a Mo0.25W0.75Se2/WSTe heterobilayer was studied in r2SCAN+rVV10 with HSE06 band edges, where its barrier height for electrons going from WSTe to Mo0.25W0.75Se2 equals -0.560 eV.

the Hf3Al3C5(0001) [P63/mmc]/CsAgO(110) [I4/m] interface was studied in r2SCAN+rVV10 (remark: this method failed a lab check: work of separation), where its work per unit area to separate the interface into two free surfaces equals 1.80 J/m^2.

the CrB(010) [Cmcm]/LaSb(100) [Fm-3m] interface was studied in r2SCAN+rVV10, where its work per unit area to separate the interface into two free surfaces equals 2.41 J/m^2, its shortest nearest-neighbor distance across the interface equals 2.41 angstrom and its contact potential V_c equals 0.301 eV.

P6/mmm ZrB2(11-20) on Cmcm Ta3N5(110) was studied in r2SCAN+rVV10 with HSE06 band edges (remark: this method failed a lab check: a barrier's change between two metals on one substrate), where its E_c − E_F at the interface equals 0.515 eV and its E_F − E_v at the interface equals 1.72 eV.

the V2GaC(0001) [P63/mmc]/FeAl3Si2(001) [Pbcn] interface was studied in r2SCAN+rVV10, where its work per unit area to separate the interface into two free surfaces equals 4.15 J/m^2, its shortest nearest-neighbor distance across the interface equals 2.38 angstrom and its contact potential V_c equals 0.265 eV.

Within r2SCAN+rVV10 with HSE06 band edges, the Cu3Au(111)/1L-SnS2 contact (remark: the sheet didn't stay whole; this method failed a lab check: a barrier's change between two contacts, against spectra) is found to have an E_c − E_F at the interface of 0.222 eV and an E_F − E_v at the interface of 2.24 eV.

Within r2SCAN+rVV10, the SrS2(100) [I4/mcm]/Si(100) [Fd-3m] interface, coincidence cell 2 is found to have a work per unit area to separate the interface into two free surfaces of 1.35 J/m^2, a shortest nearest-neighbor distance across the interface of 2.08 angstrom and an interfacial dipole of -0.754 eV.

Within r2SCAN+rVV10, the CdZnTe2(001) [P-4m2] [zincblende (100)]/YInO3(10-10) [P63cm] interface is found to have a work per unit area to separate the interface into two free surfaces of 1.06 J/m^2, a shortest nearest-neighbor distance across the interface of 1.92 angstrom and an interfacial dipole of 1.25 eV.

Within r2SCAN+rVV10, the Zr(0001)/1L-PtSe2 contact (remark: the sheet didn't stay whole) is found to have an unrelaxed W_sep of 2.48 J/m^2, an interlayer distance of 2.23 angstrom, a work function Φ of the contact of 4.34 eV and a vacuum level with the sheet relative to that without it of 0.648 eV.

Within r2SCAN+rVV10 with HSE06 band edges, the La2O3(0001) [P-3m1]/GaAs(111)A [F-43m] heterojunction, coincidence cell 2 is found to have a barrier height for holes going from La2O3 to GaAs of -3.14 eV and a barrier height for electrons going from GaAs to La2O3 of 0.832 eV.

Within r2SCAN+rVV10, P-43m Cu3TaSe4(110) on P63/mmc WSe2(0001) is found to have a work per unit area to separate the interface into two free surfaces of 0.335 J/m^2, a shortest nearest-neighbor distance across the interface of 2.37 angstrom and an interfacial dipole of 0.513 eV.

a CdBr2/Mo0.75W0.25Te2 heterobilayer was studied in r2SCAN+rVV10, where its interlayer adhesion energy equals 12.5 meV/Å^2, its interlayer distance equals 3.72 angstrom and its interfacial dipole equals -0.0417 eV.

the Cu3Au(111)/1L-HfS2 contact was studied in r2SCAN+rVV10, where its unrelaxed W_sep equals 0.890 J/m^2, its interlayer distance equals 2.31 angstrom, its work function Φ of the contact equals 4.80 eV and its vacuum level with the sheet relative to that without it equals 0.242 eV.

Within r2SCAN+rVV10 with HSE06 band edges, Pd(111) on top of zircon-structured ScPO4(100) is found to have an E_c − E_F at the interface of 2.67 eV.

the BaTiO3(110) [P4mm]/Ca3GeO(121) [Imma] heterojunction was studied in r2SCAN+rVV10 with HSE06 band edges, where its barrier height for holes going from BaTiO3 to Ca3GeO equals -3.69 eV and its barrier height for electrons going from Ca3GeO to BaTiO3 equals -1.01 eV.

Within r2SCAN+rVV10, the Ta3Al2C(110) [P4132]/Rb2S5(001) [P212121] interface (remark: this method failed a lab check: work of separation) is found to have a work per unit area to separate the interface into two free surfaces of 3.06 J/m^2.

Pnma SnS(100) on Fd-3m Si(111) was studied in r2SCAN+rVV10 with HSE06 band edges, where its barrier height for holes going from SnS to Si equals -0.287 eV and its barrier height for electrons going from Si to SnS equals -0.174 eV.

Within r2SCAN meta-GGA, amorphous SiO2/HfO2 with an oxide layer of 75% Nd and 25% Ge (remark: a learned potential made the glass) is found to have a thickness added by the inserted layer of 2.70 angstrom and an energy difference ΔE per cation relative to the parent oxide crystal of -0.302 eV.

Fm-3m Co2MnSi(110) on Cmcm La3TaO7(001) was studied in r2SCAN+rVV10 with HSE06 band edges (remark: this method failed a lab check: a barrier's change between two metals on one substrate), where its E_c − E_F at the interface equals 1.74 eV and its E_F − E_v at the interface equals 3.19 eV.

Within r2SCAN+rVV10 with HSE06 band edges, the NbS2/1L-GaS contact (remark: this method failed a lab check: a barrier's change between two contacts, against spectra) is found to have an E_c − E_F at the interface of 2.42 eV and an E_F − E_v at the interface of 0.858 eV.

Within r2SCAN+rVV10, a GaSe/MoTeS heterobilayer is found to have an interlayer adhesion energy of 14.9 meV/Å^2, an interlayer distance of 3.37 angstrom and an interfacial dipole of -0.105 eV.

Fd-3m ZnRh2O4(100) on I-42m Cu2CdGeTe4(001) was studied in r2SCAN+rVV10 with HSE06 band edges, where its barrier height for holes going from ZnRh2O4 to Cu2CdGeTe4 equals -0.881 eV and its barrier height for electrons going from Cu2CdGeTe4 to ZnRh2O4 equals 1.53 eV.

a CdI2/WSSe heterobilayer was studied in r2SCAN+rVV10 with HSE06 band edges, where its barrier height for electrons going from WSSe to CdI2 equals -0.236 eV.

the Al4C3(0001) [R-3m]/ZnO(0001)B [P63mc] heterojunction, coincidence cell 2 was studied in r2SCAN+rVV10 with HSE06 band edges, where its barrier height for holes going from Al4C3 to ZnO equals 1.45 eV and its barrier height for electrons going from ZnO to Al4C3 equals 1.07 eV.

the RbO(011) [Immm]/Fe2O3(01-12) [R-3c] heterojunction was studied in r2SCAN+rVV10 with HSE06 band edges, where its barrier height for holes going from RbO to Fe2O3 equals 1.53 eV and its barrier height for electrons going from Fe2O3 to RbO equals 1.59 eV.

Within an optimally tuned hybrid with spin-orbit coupling, orthorhombic La2ZnO4 (Pnma, orthorhombic) is found to have a calculated band gap E_g of 5.07 eV.

Pb(110) [Fm-3m]/GeTe(11-20) [R3m] was studied in r2SCAN+rVV10 with HSE06 band edges (remark: this method failed a lab check: a barrier's change between two metals on one substrate), where its E_c − E_F at the interface equals 0.471 eV.

the V3Sn(100) [Pm-3n]/ZrO2(100) [Pca21] interface was studied in r2SCAN+rVV10, where its shortest nearest-neighbor distance across the interface equals 1.92 angstrom and its interfacial dipole equals -0.512 eV.

The (201) surface plane of orthorhombic Y3ZrN4 (Cmmm, orthorhombic) was studied in r2SCAN meta-GGA, where its work function equals 1.83 eV.

the HfSe3(001) [P21/m]/SrTa2O6(100) [Pnma] interface was studied in r2SCAN+rVV10, where its work per unit area to separate the interface into two free surfaces equals 0.334 J/m^2, its shortest nearest-neighbor distance across the interface equals 3.22 angstrom and its interfacial dipole equals -0.0450 eV.

the Y3Al5O12(110) [Ia-3d]/VFeSb(110) [F-43m] heterojunction was studied in r2SCAN+rVV10 with HSE06 band edges, where its barrier height for holes going from Y3Al5O12 to VFeSb equals -3.45 eV and its barrier height for electrons going from VFeSb to Y3Al5O12 equals 1.36 eV.

Within r2SCAN+rVV10, the AlP(110) [F-43m]/KNdS2(10-11) [R-3m] interface, coincidence cell 3 is found to have a work per unit area to separate the interface into two free surfaces of 0.534 J/m^2, a shortest nearest-neighbor distance across the interface of 2.31 angstrom and an interfacial dipole of 2.04 eV.